Computed values

AlN, nearest-neighbor Ti_Al–Hf_Al pair, charge -1, spin 3/2, about C1 symmetry, nucleus: N with 4 Al at 1.87 to 1.92 Å, 3.53 Å from the atom with the most spin / HSE06 (remark: the ground state is unsure) / smallest-magnitude principal value of the ¹⁴N hyperfine tensor 4.29 MHz / intermediate-magnitude principal value of the ¹⁴N hyperfine tensor 4.33 MHz / largest-magnitude principal component of the nitrogen-14 hyperfine interaction 5.72 MHz / part of the ¹⁴N hyperfine constant a_iso due to core-electron spin polarization -0.28 MHz
h-BN, nearest-neighbor H_i–Mg_B pair, at the measured lattice, charge +1, spin 1/2, about C1 symmetry, nucleus: N with 2 B at 1.41 to 1.42 Å and 1 Mg at 1.96 Å, 2.69 Å from the atom with the most spin / HSE06 / smallest-magnitude principal value of the ¹⁴N hyperfine tensor 16.8 MHz / intermediate-magnitude principal value of the ¹⁴N hyperfine tensor 17.7 MHz / largest-magnitude principal component of the nitrogen-14 hyperfine interaction 52.1 MHz / part of the ¹⁴N hyperfine constant a_iso due to core-electron spin polarization -11.3 MHz